Q: What does DFT-r2SCAN give for a neutral Mg self-interstitial (Mg_i) in Ba2MgP2 (space group Ibam) (30-site supercell, all Δμ = 0 relative to the elemental phases)?
A: The defect formation enthalpy ΔHf is 1.88 eV.